Q: What does r²SCAN give for orthorhombic Bi2GeO5(110) (Cmc2_1, #36) (top layer O, then Bi and Ge)?
A: The surface relaxation Δz of the outer O atoms (relative to the slab center, outward positive) is -0.32 Å.

Q: What does r²SCAN give for orthorhombic BaNb2O6(010) (Pmma, #51) (top layer a half layer of BaO2, then Nb2O4)?
A: The surface relaxation Δz of the outer Ba atoms (relative to the slab center, outward positive) is -0.09 Å and the surface relaxation Δz of the outer O atoms (relative to the slab center, outward positive) is 0.12 Å.

Q: What does r²SCAN+rVV10 give for the (010) surface of K2AgTaS4 (Fddd) (ending in 2 S over K2AgTa)?
A: The surface relaxation Δz of the outer S atoms (relative to the slab center, outward positive) is -0.21 Å.

Q: What does r²SCAN give for orthorhombic BaCuSn2(110) (Cmcm, #63) (top layer Ba, then Sn)?
A: The surface relaxation Δz of the outer Ba atoms (relative to the slab center, outward positive) is -0.11 Å.

Task: estimate the r²SCAN result for monoclinic Ba2Ca2Ni3C5(100) (C2/m, #12) (top layer Ca, then C).
Answer: surface relaxation Δz of the outer Ca atoms (relative to the slab center, outward positive) -0.45 Å

Q: What does r²SCAN give for tetragonal TbRu2Ge2(101) (I4/mmm, #139) (top layer a half layer of Tb, then Ru)?
A: The surface relaxation Δz of the outer Tb atoms (relative to the slab center, outward positive) is -0.44 Å.

Task: estimate the r²SCAN result for monoclinic La2MgTiO6(010) (P2_1/c, #14) (top layer 2 O, then La).
Answer: surface relaxation Δz of the outer O atoms (relative to the slab center, outward positive) -0.25 Å

Task: estimate the r²SCAN result for monoclinic CuInSeS(010) (Cc, #9) (top layer CuS, then In).
Answer: surface relaxation Δz of the outer S atoms (relative to the slab center, outward positive) -0.07 Å and surface relaxation Δz of the outer Cu atoms (relative to the slab center, outward positive) -0.69 Å

Q: What does r²SCAN+U give for monoclinic Co(BF4)F(110) (C2/c, #15) (top layer F, then BF)?
A: The surface relaxation Δz of the outer F atoms (relative to the slab center, outward positive) is -0.01 Å.

Task: estimate the r²SCAN+U result for tetragonal Ba2YFe3O8(101) (P4/mmm, #123) (top layer a half layer of O, then O and BaFe).
Answer: surface relaxation Δz of the outer O atoms (relative to the slab center, outward positive) 0.00 Å

Task: estimate the r²SCAN result for cubic Pb(111) (Fm-3m, #225) (top layer Pb, then Pb).
Answer: surface relaxation Δz of the outer Pb atoms (relative to the slab center, outward positive) -0.24 Å

Task: estimate the r²SCAN result for orthorhombic La4Pt2Bi(100) (Cmcm, #63) (top layer La4Pt2Bi, then La4Pt2Bi).
Answer: surface relaxation Δz of the outer Bi atoms (relative to the slab center, outward positive) 0.17 Å and surface relaxation Δz of the outer Pt atoms (relative to the slab center, outward positive) -0.14 Å